Calculated properties

| Compound | Symmetry | System | Theory | Remark | Result |
|---|---|---|---|---|---|
| rutile TiO2 | P42/mnm | C on Ti's site | r2SCAN | - | Bader charge of the C atom in charge state +4 2.35 e; Bader charge of the C atom in charge state 0 2.36 e |
| polar orthorhombic ZrO₂ | - | C in an interstitial position | r2SCAN | - | Bader charge of the C atom in charge state +4 2.30 e; Bader charge of the C atom in charge state +2 1.14 e; Bader charge of the C atom in charge state 0 0.08 e; Bader charge of the C atom in charge state -1 -0.38 e; Bader charge of the C atom in charge state -2 -0.84 e |
| Al₂MgO₄ spinel | Fd-3m, no. 227 | C-on-Al substitution | r2SCAN | - | Bader charge of the C atom in charge state +1 2.35 e; Bader charge of the C atom in charge state 0 1.63 e; Bader charge of the C atom in charge state -1 1.02 e |
| WO₃ | P2₁/c, no. 14 | C-on-O substitution, occupying 4e with 2 W neighbours at an average 1.97 Å | r2SCAN | - | Bader charge of the C atom in charge state +6 2.41 e; Bader charge of the C atom in charge state +5 2.41 e |
| cristobalite-like GeSe₂ | I-42d, no. 122 | C in an interstitial position | r2SCAN+rVV10 | - | Bader charge of the C atom in charge state +2 -0.80 e; Bader charge of the C atom in charge state +1 -1.03 e; Bader charge of the C atom in charge state 0 -1.04 e; Bader charge of the C atom in charge state -1 -1.13 e; Bader charge of the C atom in charge state -2 -1.17 e |
| ZrHfO₄ | P2₁, no. 4 | C-on-O substitution, ordered alloy, 2a site coordinated by 2 Zr, 2 Hf and 4 O at an average distance of 2.38 Å | r2SCAN | this charge state isn't settled | Bader charge of the C atom in charge state +6 2.08 e; Bader charge of the C atom in charge state +4 1.00 e; Bader charge of the C atom in charge state +3 0.50 e; Bader charge of the C atom in charge state +1 -0.57 e; Bader charge of the C atom in charge state -1 -1.52 e; Bader charge of the C atom in charge state -2 -1.84 e |
| wurtzite BeO | P63mc | C on Be's site | r2SCAN | - | Bader charge of the C atom in charge state +2 1.99 e; Bader charge of the C atom in charge state 0 0.78 e; Bader charge of the C atom in charge state -2 -0.33 e; Bader charge of the C atom in charge state -3 -1.08 e; Bader charge of the C atom in charge state -4 -1.83 e |
| 2H-MoS₂ | - | C-on-S substitution | r2SCAN+rVV10 | - | Bader charge of the C atom in charge state 0 -0.92 e; Bader charge of the C atom in charge state -1 -0.96 e |
| As₂Se₃ | C2/m, no. 12 | C-on-As substitution, 4i lattice site, nearest-neighbour shell of 3 Se atoms, mean separation 2.47 Å | r2SCAN+rVV10 | - | Bader charge of the C atom in charge state +1 -0.64 e; Bader charge of the C atom in charge state -1 -0.66 e |
| beta-Ga2O3 | C2/m | interstitial C | r2SCAN | - | Bader charge of the C atom in charge state +4 2.35 e; Bader charge of the C atom in charge state +2 1.25 e; Bader charge of the C atom in charge state 0 0.19 e |
| CuAu-ordered AlGaAs₂ | - | C-on-Ga substitution, alloy with an ordered atomic arrangement | r2SCAN | - | Bader charge of the C atom in charge state +1 -0.81 e; Bader charge of the C atom in charge state 0 -0.71 e; Bader charge of the C atom in charge state -1 -0.89 e |
| C on O's site in a stack of orthorhombic Hf0.5Zr0.5O2 between W(001) electrodes with 6.0 more O per nm² | - | outermost electrode layer at interface 1, site coordinated by 1 W + 2 Zr, 7.5×10¹³ cm⁻² | HSE06 | one site in one model; the defect moves or rebonds away from this site | charge state of the C atom by Bader charge partitioning -1.47 e |
| GaN | - | C-on-Ga substitution | r2SCAN | - | Bader charge of the C atom in charge state +1 1.03 e |
| HfSiO4 | I41/amd | C on Si's site | r2SCAN | this charge state isn't settled | Bader charge of the C atom in charge state +2 2.36 e; Bader charge of the C atom in charge state +1 2.36 e |
| ZnTe | F-43m | interstitial C | r2SCAN+rVV10 | this charge state isn't settled | Bader charge of the C atom in charge state 0 -0.99 e |
| C on O's site in a stack of amorphous Al₂O₃ between Mo(110) electrodes | - | outermost electrode layer at interface 1, site coordinated by 1 Al + 3 Mo, 8.9×10¹³ cm⁻² | LAK | one site in one model; the defect moves or rebonds away from this site | charge state of the C atom by Bader charge partitioning -1.56 e |